First-principles data

surface reaction HCOOH_ads → COOH_ads + H_ads on Ir(111) with 3.9 × 10¹⁴ cm⁻² of preadsorbed CO, periodic surface cell of 1.03 square nanometres by r2SCAN+rVV10//rev-vdW-DF2 (remark: the same calculation in rev-vdW-DF2 missed its lab check on clean surfaces' barriers; any barrier to entering the layer is left out) → energy of the transition state relative to the gas-phase reactant -0.18 eV
the reaction CH3CH2I* → CH2CH2I* + H* on Ru(0001) precovered with 1.3 cod per nm², 1.59 nm² cell, cod: 1,5-cyclooctadiene by r2SCAN+rVV10//rev-vdW-DF2 (remark: the same calculation in rev-vdW-DF2 missed its lab check on clean surfaces' barriers; any barrier to entering the layer is left out; the saddle is mainly another motion than the bond's breaking; a reactant or product has no intact minimum; further bonds break past the saddle) → energy of the transition state relative to the gas-phase reactant -1.28 eV